- Ba2AlGe in P2_1/m: r²SCAN nearest neighbours (Al–Ge) 2.66 Å, nearest neighbours (Ba–Ge) 3.48 Å
- a-Si33.33O66.67, zinc incorporated on the silicon site (ZnSi), ⟨…⟩ over sites: HSE (remark: this method failed its lab check; a learned potential made the glass; HSE06 spreads holes too much in silica) transition level above valence band (0/-1) 3.24 eV, transition level below conduction band (0/-1) 4.25 eV